Simulation summary

| crystal | space group | case | functional | mean density of states in a window of roughly ±0.4 eV centred on EF [states/eV per atom] |
|---|---|---|---|---|
| YScPd intermetallic | P31m | - | r2SCAN+D3(BJ)-ATM | 1.002 |
| Y3Pd12Ag intermetallic | P4/mmm | neutral Vac_Y (site 1 of 2), 32-atom cell | TM | 0.862 |
| La2AgGa10 intermetallic | C2/m | In_Ga (site 1 of 4), 1 in 40 | r2SCAN | 0.279 |
| RuCu2Al6 intermetallic | P-3m1 | Li_Cu, 1 in 8 | PBEsol | 0.396 |
| ordered Mg0.625Zn0.375 | P63/mcm | Au_Mg (8-fold site), 1 in 20 | HISS | 0.269 |
| Ti7WCu8 intermetallic | Amm2 | - | PBEsol | 0.643 |
| TaPd9Ga2 intermetallic | P4/mmm | neutral Pd_Ga, 48-atom cell | PBEsol | 0.605 |
| Hf3Fe2In3 | P31m | Zn substituting for In, 1 in 9 | PBEsol | 0.788 |